Formula; Space group; Functional; Result
ordered In0.25Ga0.75Se0.875S0.125; P3m1; rVV10; "shear modulus (Hill average) 15.87 GPa; Young's modulus (Hill average) 40.52 GPa; elastic constant C11 77.71 GPa; elastic constant C12 22.81 GPa; elastic constant C13 12.79 GPa"
Ag6InSb; P-6m2; PET-OMat-S (machine-learned potential); "shear modulus (Hill average) 15.11 GPa; Young's modulus (Hill average) 42.37 GPa; elastic constant C11 83.71 GPa; elastic constant C12 64.04 GPa; elastic constant C13 62.52 GPa; elastic constant C33 105.5 GPa"
GaNbO4 (gallium niobate); C2/m; PET-OMAD-S (machine-learned potential); "shear modulus (Hill average) 60.17 GPa; Young's modulus (Hill average) 161.7 GPa; Poisson's ratio (Hill average) 0.344; longitudinal speed of sound in a polycrystal 7.094 km/s; transverse speed of sound in a polycrystal 3.459 km/s; elastic Debye temperature 498.9 K"
Hf2AlB6; P6/mmm; MACE-MPA-0 (machine-learned potential); "shear modulus (Hill average) 138.3 GPa; Young's modulus (Hill average) 331.4 GPa; elastic constant C11 424.6 GPa; elastic constant C12 99.68 GPa; elastic constant C13 98.17 GPa; elastic constant C33 252.0 GPa"
MgSbSe2Br; C2/m; PET-OMat-S (machine-learned potential); "shear modulus (Hill average) 13.84 GPa; Young's modulus (Hill average) 34.04 GPa; Poisson's ratio (Hill average) 0.230; longitudinal speed of sound in a polycrystal 2.913 km/s; transverse speed of sound in a polycrystal 1.725 km/s; elastic Debye temperature 188.7 K"
LaGeNO2; Imma; PBEsol; "shear modulus (Hill average) 95.19 GPa; Young's modulus (Hill average) 244.2 GPa; Poisson's ratio (Hill average) 0.283; longitudinal speed of sound in a polycrystal 6.499 km/s; transverse speed of sound in a polycrystal 3.576 km/s"
AuGaTe2; P1; PET-MAD-S 1.6 (machine-learned potential); "shear modulus (Hill average) 9.03 GPa; Young's modulus (Hill average) 23.24 GPa; Poisson's ratio (Hill average) 0.287; longitudinal speed of sound in a polycrystal 2.054 km/s; transverse speed of sound in a polycrystal 1.122 km/s; elastic Debye temperature 119.6 K"
RbScGeCl6; P312; MACE-MPA-0 (machine-learned potential); "shear modulus (Hill average) 4.82 GPa; Young's modulus (Hill average) 12.91 GPa; elastic constant C11 27.84 GPa; elastic constant C12 16.77 GPa; elastic constant C13 9.12 GPa; elastic constant C33 11.77 GPa"
Ag5InF8; C2/m; PBEsol; "shear modulus (Hill average) 6.51 GPa; Young's modulus (Hill average) 18.57 GPa; Poisson's ratio (Hill average) 0.427; longitudinal speed of sound in a polycrystal 2.880 km/s; transverse speed of sound in a polycrystal 1.030 km/s"
Ta2NbW3C3; P3m1; PET-OMat-S (machine-learned potential); "shear modulus (Hill average) 124.2 GPa; Young's modulus (Hill average) 321.9 GPa; elastic constant C11 442.4 GPa; elastic constant C12 142.1 GPa; elastic constant C13 185.8 GPa; elastic constant C33 453.2 GPa"
Ca3MgPNI2; Pm; PBEsol; "shear modulus (Hill average) 25.45 GPa; Young's modulus (Hill average) 64.11 GPa; Poisson's ratio (Hill average) 0.259; longitudinal speed of sound in a polycrystal 4.539 km/s; transverse speed of sound in a polycrystal 2.587 km/s"
HfGeO4 (hafnium germanate); C2/m; SevenNet-0 (machine-learned potential); "shear modulus (Hill average) 40.74 GPa; Young's modulus (Hill average) 111.6 GPa; Poisson's ratio (Hill average) 0.369; longitudinal speed of sound in a polycrystal 5.438 km/s; transverse speed of sound in a polycrystal 2.474 km/s; elastic Debye temperature 352.2 K"
Ga2S5; I4/m; PBEsol; "shear modulus (Hill average) 27.50 GPa; Young's modulus (Hill average) 63.36 GPa; elastic constant C11 72.14 GPa; elastic constant C12 -13.03 GPa; elastic constant C13 14.25 GPa"
GeTiO4; Cmmm; PBEsol; "shear modulus (Hill average) 121.7 GPa; Young's modulus (Hill average) 309.7 GPa; Poisson's ratio (Hill average) 0.272; longitudinal speed of sound in a polycrystal 8.696 km/s; transverse speed of sound in a polycrystal 4.865 km/s"
CaLaAuNi; Amm2; PET-OMat-S (machine-learned potential); "shear modulus (Hill average) 19.31 GPa; Young's modulus (Hill average) 51.04 GPa; Poisson's ratio (Hill average) 0.321; longitudinal speed of sound in a polycrystal 3.181 km/s; transverse speed of sound in a polycrystal 1.632 km/s; elastic Debye temperature 186.4 K"
Sn3SiO8; Cmmm; r2SCAN; "shear modulus (Hill average) 118.2 GPa; Young's modulus (Hill average) 302.5 GPa; Poisson's ratio (Hill average) 0.280; longitudinal speed of sound in a polycrystal 7.733 km/s; transverse speed of sound in a polycrystal 4.273 km/s; elastic Debye temperature 638.3 K"
wolframite-type scandium niobate; -; r2SCAN; "shear modulus (Hill average) 69.19 GPa; Young's modulus (Hill average) 183.9 GPa; Poisson's ratio (Hill average) 0.329; longitudinal speed of sound in a polycrystal 7.541 km/s; transverse speed of sound in a polycrystal 3.804 km/s"
Hg4STe3; R3m; Stillinger-Weber (force field); "shear modulus (Hill average) 15.88 GPa; Young's modulus (Hill average) 42.87 GPa; elastic constant C11 71.09 GPa; elastic constant C12 37.57 GPa; elastic constant C13 34.11 GPa; elastic constant C33 73.28 GPa"
Hf3W3Ge2Si; P-62m; MACE-MPA-0 (machine-learned potential); "shear modulus (Hill average) 91.31 GPa; Young's modulus (Hill average) 238.3 GPa; elastic constant C11 318.5 GPa; elastic constant C12 141.8 GPa; elastic constant C13 148.1 GPa; elastic constant C33 321.2 GPa"
Cu2Ga4As2Se3S; C2; PBEsol; "shear modulus (Hill average) 34.56 GPa; Young's modulus (Hill average) 89.35 GPa; highest zone-centre vibration of the computed cell 317.1 cm⁻¹; energy of mixing from CuGa2AsSe2 and CuGa2AsS2 in the I-4m2 structure 0.194 meV/atom; Poisson's ratio (Hill average) 0.293; longitudinal speed of sound in a polycrystal 4.696 km/s"
Cd5Cu; P-3m1; PET-MAD-S 1.6 (machine-learned potential); "shear modulus (Hill average) 6.91 GPa; Young's modulus (Hill average) 19.84 GPa; elastic constant C11 75.05 GPa; elastic constant C12 61.57 GPa; elastic constant C13 51.67 GPa; elastic constant C33 46.95 GPa"
ordered Mg0.25Cd0.25Zn0.5S; P-42m; SevenNet-0 (machine-learned potential); "shear modulus (Hill average) 23.59 GPa; Young's modulus (Hill average) 62.75 GPa; elastic constant C11 81.02 GPa; elastic constant C12 51.91 GPa; elastic constant C13 51.98 GPa; elastic constant C33 79.41 GPa"
ordered Cs0.5Rb0.5KAuBi; Pm; PBEsol; "shear modulus (Hill average) 5.51 GPa; Young's modulus (Hill average) 14.63 GPa; highest zone-centre vibration of the computed cell 151.4 cm⁻¹; energy of mixing from CsK3Au2Bi2 and CsRb3Au2Bi2 in the Pm structure 5.395 meV/atom; Poisson's ratio (Hill average) 0.328; longitudinal speed of sound in a polycrystal 1.876 km/s"
K3AgC4N4; R3c; PET-OMat-S (machine-learned potential); "shear modulus (Hill average) 5.00 GPa; Young's modulus (Hill average) 13.71 GPa; elastic constant C11 23.61 GPa; elastic constant C12 13.13 GPa; elastic constant C13 14.36 GPa; elastic constant C33 27.01 GPa"
Lu2Y2GaN5; R-3m; PBEsol; "shear modulus (Hill average) 88.76 GPa; Young's modulus (Hill average) 229.0 GPa; elastic constant C11 320.7 GPa; elastic constant C12 132.0 GPa; elastic constant C13 94.09 GPa"
BaS2 (barium disulfide); I4/mcm; PBEsol; "shear modulus (Hill average) 20.14 GPa; Young's modulus (Hill average) 53.04 GPa; elastic constant C11 65.75 GPa; elastic constant C12 48.52 GPa; elastic constant C13 30.77 GPa"
TiRuAl4; Amm2; SevenNet-l3i5 (machine-learned potential); "shear modulus (Hill average) 39.37 GPa; Young's modulus (Hill average) 106.1 GPa; Poisson's ratio (Hill average) 0.347; longitudinal speed of sound in a polycrystal 5.975 km/s; transverse speed of sound in a polycrystal 2.892 km/s; elastic Debye temperature 391.5 K"
ordered K2S0.5Te0.5; R-3m; PBEsol; "shear modulus (Hill average) 7.66 GPa; Young's modulus (Hill average) 19.93 GPa; elastic constant C11 25.47 GPa; elastic constant C12 12.06 GPa; elastic constant C13 11.93 GPa"
ordered Rb0.75K0.25H; Pm-3m; PET-OMAD-S (machine-learned potential); "shear modulus (Hill average) 8.66 GPa; Young's modulus (Hill average) 20.35 GPa; elastic constant C11 25.23 GPa; elastic constant C12 3.04 GPa; elastic constant C44 7.33 GPa; Poisson's ratio (Hill average) 0.175"
Cu3Co; Pmmm; SevenNet-0 (machine-learned potential); "shear modulus (Hill average) 40.17 GPa; Young's modulus (Hill average) 110.8 GPa; Poisson's ratio (Hill average) 0.379; longitudinal speed of sound in a polycrystal 4.821 km/s; transverse speed of sound in a polycrystal 2.127 km/s; elastic Debye temperature 315.1 K"
ordered MgBiS2Br0.5Cl0.5; Cm; MACE-MPA-0 (machine-learned potential); "shear modulus (Hill average) 21.25 GPa; Young's modulus (Hill average) 53.17 GPa; Poisson's ratio (Hill average) 0.251; longitudinal speed of sound in a polycrystal 3.602 km/s; transverse speed of sound in a polycrystal 2.077 km/s; elastic Debye temperature 238.2 K"
Rb4IBr3F4; Amm2; PET-MAD-S 1.6 (machine-learned potential); "shear modulus (Hill average) 8.83 GPa; Young's modulus (Hill average) 23.39 GPa; highest zone-centre vibration of the computed cell 292.7 cm⁻¹; energy of mixing from RbBrF and RbIF in the I4/mmm structure -6.898 meV/atom; Poisson's ratio (Hill average) 0.325; longitudinal speed of sound in a polycrystal 2.940 km/s"